PBEsol gives monoclinic SnSi$_{2}$O$_{6}$ (C2, #5) ([001] axis strained uniaxially by -2%) a computed smallest direct gap of 3.513 eV.
PBE gives trigonal ordered ZnS$_{0.5}$Se$_{0.5}$ (P3m1, #156) a computed smallest direct gap of 1.476 eV.
HSE06@PBE gives cubic AuRb (Pm$\bar{3}$m, #221) ((001)-plane biaxial strain: +2.25%) a computed smallest direct gap of 2.089 eV.
HSE06@PBE predicts that trigonal NaPSeTe (P3m1, #156) has a computed smallest direct gap of 0.336 eV.